Calculations on an iron atom occupying a silicon lattice site (Fe$_{\mathrm{Si}}$) in β-Si$_{3}$N$_{4}$ (charge -1, spin 5/2, about Cs symmetry, nucleus: N with 2 Si at 1.69 Å and 1 Fe at 1.90 Å, 1.9 Å from the atom with the most spin) with PBEsol on HSE06 geometries yield an a$_{iso}$(¹⁴N) of 5.11 MHz, a ¹⁴N anisotropic hyperfine constant b (A∥ = a + 2b) of -0.96 MHz, a ¹⁴N quadrupole coupling constant e²qQ/h of -1.12 MHz and a net spin within the atom's Voronoi cell of 0.220 electrons.